Computed values

Formula; System; Method; Remark; Stable charge with the Fermi level at the VBM of monolayer MoS2 [e]; Stable charge with the Fermi level at the CBM of monolayer MoS2 [e]
O vacancy with 2 La in place of 2 Hf beside it near the interface of amorphous HfO2 on monolayer MoS2; a-HfO₂ side of interface 1, d = 1.1 Å; HISS; "one site in one model; shallow levels aren't counted; a nearby site is lower; a lower state of another sort isn't counted"; 2; 0.00